Computed values

Compound; Symmetry; Case; Functional; Remark; Result
orthorhombic yttrium silver silicide YAgSi(010) surface; Pnma; film thickness 8.3 Å; PET-MAD-S 1.6 (machine-learned potential); -; surface energy γ 1.56 J m-2
CN; Pnnm; Be substituting for N, 6.25% Be; TM; -; "net μ_spin per cell 0.973 Bohr magnetons; maximum site-projected spin moment 0.210 Bohr magnetons"
trigonal Pb3SSeTe; P3m1; Br_Se defect (site 2 of 2), 1/6 substitution; vdW-DF; doubtful: it includes the strain energy of another functional's geometry; substitutional energy -0.22 eV
hexagonal Rh-Sn compound RhSn(11-20) surface; P6_3/mmc; film thickness 7.8 Å; HSE06; -; vacuum work function 4.39 eV
trigonal Rh-Co-Ni compound RhCo2Ni(11-20) surface; P3m1; film thickness 3.8 Å; PBEsol; -; "nearest-neighbor distance averaged over all atoms 2.332 Å; distance between the top and bottom atomic planes of the slab 2.538 Å; smallest interatomic separation 2.238 Å"
tetragonal Co-Ni compound Co4Ni(110) surface; I4/m; film thickness 3.9 Å; PBEsol; -; total magnetic moment per atom 1.59 μ_B/atom
rhombohedral Bi2Se3; R-3m, No. 166; substitutional aluminum impurity at the bismuth site, site fraction 1/14; PET-OMat-S (machine-learned potential); doubtful: it includes the strain energy of another functional's geometry; substitutional energy -0.68 eV
Nb2NiAs; P21/m; -; r2SCAN; -; formation energy -0.55 eV/atom